Simulation summary

InAl₂F₉ in No. 123, at 3 GPa
functional: DFT-PBEsol
relative change in volume ΔV/V_0: -2.507 %

Hf₅SiN₈ in No. 82, at 2 GPa
functional: DFT-PBE
relative change in volume ΔV/V_0: -1.625 %

Li₆In₅Al in No. 156, at 10 GPa
functional: DFT-PBE
relative change in volume ΔV/V_0: -16.52 %

MgSn₃O₄ in No. 99, at 1 GPa
functional: rev-vdW-DF2
relative change in volume ΔV/V_0: -4.466 %

CoNiTe₂ in No. 164, at 10 GPa
functional: DFT-PBE
relative change in volume ΔV/V_0: -7.444 %

rhenium(VI) chloride in No. 148, at 4 GPa
functional: r2SCAN+rVV10
relative change in volume ΔV/V_0: -12.04 %

Ru₂CoPdSi₈ in No. 160, at 6 GPa
functional: DFT-PBEsol
relative change in volume ΔV/V_0: -3.190 %

CdSiN₂ in No. 160, at 8 GPa
functional: DFT-PBE
relative change in volume ΔV/V_0: -5.180 %